Calculated properties

* Ga6Te2Se3S [P3m1, No. 156]: rev-vdW-DF2 (remark: without LO-TO splitting) highest zone-center phonon frequency 297 cm-1
* Al3N2As [I-4m2, No. 119], ε_biax = -1.5% in the (001) plane: DFT (r2SCAN) (remark: without LO-TO splitting) highest zone-center phonon frequency 635 cm-1
* YGaO3 [P4mm, No. 99]: rev-vdW-DF2 (remark: without LO-TO splitting) highest zone-center phonon frequency 647 cm-1
* CdZnSnO4 [Pmma]: DFT-PBEsol (remark: without LO-TO splitting) highest zone-center phonon frequency 669 cm-1